First-principles data

* orthorhombic HfO$_{2}$ [Pca2$_{1}$, No. 29], In$_\text{Hf}$, charge -2, spin 1/2, about C1 symmetry, nucleus: O with 3 Hf at 2.10 to 2.17 Å and 1 In at 2.26 Å, 2.26 Å from the atom with the most spin: HSE (remark: this charge is never the stable one; the electron may be partly the host's own) ¹⁷O hyperfine coupling (A$_{xx}$ + A$_{yy}$ + A$_{zz}$)/3 -86.5 MHz, anisotropic ¹⁷O hyperfine coupling constant b (A∥ = a + 2b) -5.47 MHz, ¹⁷O NQCC -0.99 MHz, quadrupole asymmetry parameter 0.46, Voronoi atomic spin population ρ 0.056 electrons, l = 0 projected spin population in the atom's PAW sphere 0.009 electrons
* m-ZrO$_{2}$, Nb$_\text{Zr}$-Mg$_\text{Zr}$ associate, charge -2, spin 1/2, about C1 symmetry, nucleus: O with 1 Nb at 2.00 Å, 1 Zr at 2.00 Å and 1 Mg at 2.04 Å, 2.0 Å from the atom with the most spin: r2SCAN on HSE06 geometries (remark: in a test radical the isotropic part was over 25% off the all-electron value) ¹⁷O hyperfine coupling (A$_{xx}$ + A$_{yy}$ + A$_{zz}$)/3 1.49 MHz, anisotropic ¹⁷O hyperfine coupling constant b (A∥ = a + 2b) -2.08 MHz